Calculated properties

Formula  Symmetry  Case  Theory  Remark  Result
triclinic InCrBF6  P1, No. 1  -  hybrid DFT (HSE06)  -  R at 589 nm 5.026 %; real refractive index (589 nm) 1.578; k (589 nm) 0.000; real refractive index (193 nm) 1.929; k (193 nm) 0.971
orthorhombic MgCu2O3  Pmmn, No. 59  (010) slab, 18.7 Å thin film  LDA+U  -  electronic DOS in a window of about ±0.2 eV centered on the Fermi energy 0.435 states/eV per atom
tetragonal CuNiCo6Al4  I4/mmm, No. 139  -  DFT (r2SCAN)  doubtful: the cell and its end members may not have kept one structure  excess enthalpy over a mechanical mixture of P4/mmm CuCo3Al2 and P4/mmm NiCo3Al2 2.377 meV/atom
tetragonal Mg4Sc5Ni  P4/mmm, No. 123  (110) slab, 9.0 Å thin film  SevenNet-0 (machine-learned potential)  -  specific surface energy 0.88 J m-2
tetragonal TaVSi2As2  P4mm, No. 99  Cr at the vanadium position (Cr(V)), 1/4 substitution  DFT-PBEsol  -  electronic DOS in a window of about ±0.4 eV centered on the Fermi energy 0.338 states/eV per atom; spin polarisation of the electronic states near the Fermi level 9.79 %; net spin magnetic moment per cell 0.632 μB; largest atomic spin magnetic moment 0.656 μB
monoclinic Pb6S5Te  C2/m, No. 12  (010) slab, 12.8 Å thin film  sX-LDA  -  valence band maximum below the vacuum level 4.87 eV
tetragonal Ag3Cu2  P4mm, No. 99  (110) slab, 6.1 Å thin film  DFT (r2SCAN)  doubtful  electronic DOS in a window of about ±0.2 eV centered on the Fermi energy 0.244 states/eV per atom
tetragonal Co2Cu2Al  I4/mmm, No. 139  (001) slab, 14.2 Å thin film  BEEF-vdW  -  electronic DOS in a window of about ±0.2 eV centered on the Fermi energy 1.050 states/eV per atom; spin polarisation of the electronic states near the Fermi level -66.94 %; largest atomic spin magnetic moment 0.827 μB
Ge2Si5C  P3m1  Ga substituting for Si (site 3 of 5), 20% Ga  SCAN  -  electronic DOS in a window of about ±0.4 eV centered on the Fermi energy 0.146 states/eV per atom
trigonal Hf3Nb2Mo3C4  P3m1, No. 156  Re at the Mo position (Re(Mo)) (site 2 of 3), 1/12 substitution  DFT (r2SCAN)  -  lattice parameter along the a axis 3.138 Å; unit-cell parameter c 19.90 Å; ⟨d_NN⟩ (dopant site, 6-fold coordination) 2.201 Å; per-atom volume change ΔV/V_0 0.153 %
tetragonal MgHf2Ni2  P4/mbm, No. 127  (100) slab, 10.8 Å thin film  hybrid DFT (HSE06)  -  work function φ 3.83 eV
tetragonal CdSn4Te5  I4/m, No. 87  -  DFT-PBEsol  -  elastic constant C33 123.0 GPa; elastic constant C44 14.15 GPa; Poisson's ratio (Voigt–Reuss–Hill average) 0.284; longitudinal sound speed in the polycrystalline material 3.466 km s⁻¹; isotropic aggregate V_S 1.903 km s⁻¹; elastic-constant Debye temperature T_D 202.8 K
rhombohedral LiMgH3  R-3, No. 148  (11-20) slab, 5.0 Å thin film  LAK  doubtful: it includes the strain energy of another functional's geometry  specific surface energy 0.58 J m-2
famatinite Cu3SbS4  I-42m  Ta substituting for Sb, 1 in 4  r²SCAN+SOC  -  electronic DOS in a window of about ±0.4 eV centered on the Fermi energy 0.231 states/eV per atom
trigonal Mo3ReS4Se4  P3m1, No. 156  Te at the Se position (Te(Se)) (site 3 of 4), 1/12 substitution  DFT (LDA)  doubtful: it includes the strain energy of another functional's geometry  substitutional energy 0.83 eV
hexagonal BaAgSi  P6_3/mmc, No. 194  (11-20) slab, 6.6 Å thin film  HISS  doubtful: it includes the strain energy of another functional's geometry  specific surface energy 0.74 J m-2
monoclinic BiIn2Sb3Te9  Cm, No. 8  atomically thin sheet, layer count 2  HSE06+D3  -  cleavage energy E_cl 0.25 J m-2
Fe7Co  P-6m2  (11-20) surface, 4.9 Å film  DFT (r2SCAN)  doubtful  electronic DOS in a window of about ±0.2 eV centered on the Fermi energy 2.081 states/eV per atom
Mn2FeGe3  Cmmm  neutral Ge-on-Fe antisite, 36-atom cell, from the pure elements  DFT (LDA)  doubtful: it includes the strain energy of another functional's geometry  E_form 1.81 eV
orthorhombic In7As5Sb2  Immm, No. 71  neutral As self-interstitial (As(i)), 28-atom simulation cell  DFT-PBEsol  -  electronic DOS in a window of about ±0.4 eV centered on the Fermi energy 0.400 states/eV per atom
hexagonal Ta2CrB6  P6/mmm, No. 191  neutral Cr-site vacancy (V(Cr)), 36-atom simulation cell  PBEsol+SOC  doubtful  net spin magnetic moment per cell 1.712 μB; largest atomic spin magnetic moment 0.625 μB
monoclinic Pt5Ag3  Cm, No. 8  -  GAM  -  electronic DOS in a window of about ±0.4 eV centered on the Fermi energy 0.773 states/eV per atom
hexagonal Sc6PtSe2  P-62m, No. 189  (10-10) slab, 6.5 Å thin film  MACE-MPA-0 (machine-learned potential)  -  specific surface energy 0.64 J m-2
L12 TiPt3  Pm-3m  Ir substituting for Pt, 1 in 24  DFT (r2SCAN)  -  substitutional energy 0.04 eV